{"formula": "A15 Cr3Ir", "xc": "r²SCAN", "density of states within about 0.4 eV of the Fermi level [states/eV per atom]": 1.320}
{"formula": "Pt2PdGe", "sg": "Fmmm", "xc": "r2SCAN+rVV10", "density of states within about 0.4 eV of the Fermi level [states/eV per atom]": 0.327}
{"formula": "Ir4Bi3SbSe4", "sg": "R3", "xc": "PBEsol", "volume [Å³ per atom]": 20.6}
{"formula": "HfCrP", "sg": "P-62m", "xc": "MACE-MPA-0 (machine-learned potential)", "volume [Å³ per atom]": 14.3}
{"formula": "Fe4Ni", "sg": "R-3m", "case": "(10-11) surface, 4.2 Å film", "xc": "r²SCAN", "mean distance to the nearest neighbour [Å]": 2.416, "distance between the film's outermost nuclei [Å]": 3.716, "shortest distance between two atoms [Å]": 2.389}
{"formula": "GaSn2Bi", "sg": "I-42d", "case": "(110) slab, 9.1 Å thick film", "xc": "mBEEF", "density of states within about 0.2 eV of the Fermi level [states/eV per atom]": 0.191}
{"formula": "Y5RuCu4", "case": "(110) film, about 7 Å thick, with Pd for the outermost Cu", "xc": "PBEsol", "work function [eV]": 3.49}
{"formula": "alpha-RuP4", "sg": "P21/c", "case": "(010) surface, 11.6 Å film", "xc": "EV93", "ionization potential [eV]": 4.83}